La6RhSb2 [P31m], neutral N interstitial, 27-atom cell / vdW-DF-cx / near-Fermi-level density of states (DOS, window half-width ≈ 0.4 eV) 1.062 states/eV per atom
A15 Nb3Pt [Pm-3n], Lu substituting for Pt, 1 in 8 / r2SCAN-L / near-Fermi-level density of states (DOS, window half-width ≈ 0.4 eV) 1.042 states/eV per atom
Ta8Nb2C5 [P-1], neutral Ta-on-Nb antisite, 30-atom cell / r²SCAN / near-Fermi-level density of states (DOS, window half-width ≈ 0.4 eV) 0.265 states/eV per atom
ordered Hf₀.₅Ti₀.₅Se₁.₅Te₀.₅ [#6] / r²SCAN / near-Fermi-level density of states (DOS, window half-width ≈ 0.4 eV) 0.260 states/eV per atom
La5Al2Sn [I4/mcm] / r2SCAN+SOC / near-Fermi-level density of states (DOS, window half-width ≈ 0.4 eV) 1.001 states/eV per atom
Mo₂Ga₂C [#194] / HSEsol / near-Fermi-level density of states (DOS, window half-width ≈ 0.4 eV) 0.302 states/eV per atom / modulus of rigidity (Hill average) 107.6 GPa / VRH-averaged elastic modulus E 270.9 GPa / C11 312.4 GPa / C12 95.77 GPa / C13 116.5 GPa
Sc₂NbB₆ [#191], carbon-on-boron substitution (C_B), 5.56% C doping / r2SCAN-L / near-Fermi-level density of states (DOS, window half-width ≈ 0.4 eV) 0.151 states/eV per atom
Zr₂GaSb₃ [#115], tin-on-gallium substitution (Sn_Ga), 1-in-4 replacement / r2SCAN+SOC / near-Fermi-level density of states (DOS, window half-width ≈ 0.4 eV) 0.344 states/eV per atom
BaSr₂Zn [#12], neutral missing barium atom (v_Ba), 32-atom supercell / HISS / near-Fermi-level density of states (DOS, window half-width ≈ 0.4 eV) 0.889 states/eV per atom
TaW₃Se₇Te [#156] / OFR2 / near-Fermi-level density of states (DOS, window half-width ≈ 0.4 eV) 0.258 states/eV per atom
Ru₅CoAl₆ [#123] / r2SCAN+SOC / near-Fermi-level density of states (DOS, window half-width ≈ 0.4 eV) 0.672 states/eV per atom
Nb4GaS8 [F-43m] / GGA-PBEsol / near-Fermi-level density of states (DOS, window half-width ≈ 0.4 eV) 0.491 states/eV per atom